Relaxed structures from a DFT study of these cases:
- solid C4ClF10Sb (SMILES FC(F)(F)[C](F)(F)[Sb]([Cl])[C](F)(F)C(F)(F)F); molecular crystal
- gaseous C4ClF10Sb (SMILES FC(F)(F)[C](F)(F)[Sb]([Cl])[C](F)(F)C(F)(F)F)

They can include metastable forms, forms that only their symmetry keeps from distorting, and reference structures, such as a clean host or a free molecule. Many lattices were held, and may come from another functional.

The crystal (C4ClF10Sb), relaxed in rev-vdW-DF2 with the lattice free:
{"group": "P2_1/c", "cell": {"a": 9.801, "b": 10.64, "c": 9.464, "beta": 104.72}, "sites": [["C", "4e", 0, 0.1525, 0.8406], ["C", "4e", 0.1458, 0.2125, 0.8532], ["C", "4e", 0.3364, 0.6243, 0.7401], ["C", "4e", 0.4893, 0.6562, 0.8229], ["Cl", "4e", 0.1796, 0.6251, 0.0355], ["F", "4e", 0.0027, 0.5398, 0.7319], ["F", "4e", 0.0098, 0.6259, 0.5202], ["F", "4e", 0.1544, 0.1758, 0.4238], ["F", "4e", 0.164, 0.2331, 0.7178], ["F", "4e", 0.2516, 0.1372, 0.9275], ["F", "4e", 0.3029, 0.5093, 0.7868], ["F", "4e", 0.3347, 0.6123, 0.5945], ["F", "4e", 0.4174, 0.0724, 0.7051], ["F", "4e", 0.4772, 0.2274, 0.218], ["F", "4e", 0.4985, 0.158, 0.531], ["Sb", "4e", 0.1838, 0.7207, 0.2757]]}

A free molecule (4 C, 1 Cl, 10 F and 1 Sb atoms), relaxed in rev-vdW-DF2:
16
pbc="F F F"
F -2.338 -1.617 2.881
F -3.177 -1.235 0.882
F -1.695 -2.839 1.169
F 0.84 1.951 -2.848
F 2.479 0.557 -2.387
F 2.568 2.631 -1.664
F -1.319 0.653 1.65
F 0.189 -0.957 1.94
F 1.915 0.801 0.322
F 0.289 2.242 -0.166
Cl 1.023 -2.243 -1.025
Sb -0.543 -0.489 -1.024
C -2.05 -1.589 1.563
C 1.745 1.585 -1.896
C -0.919 -0.597 1.228
C 0.993 1.146 -0.625

A free molecule (4 C, 1 Cl, 10 F and 1 Sb atoms), relaxed in rev-vdW-DF2:
16
pbc="F F F"
F -1.041 -1.783 -2.895
F -1.313 -2.999 -1.08
F -3.006 -1.863 -1.901
F 2.315 2.59 0.248
F 2.916 1.045 1.697
F 1.729 2.776 2.362
F -1.706 0.505 -1.476
F -1.864 -0.718 0.379
F 0.231 0.467 2.16
F -0.33 1.996 0.644
Cl 1.413 -2.186 0.713
Sb 1.012 -0.355 -0.705
C -1.672 -1.843 -1.686
C 1.916 1.9 1.353
C -1.244 -0.631 -0.835
C 0.644 1.098 1.023
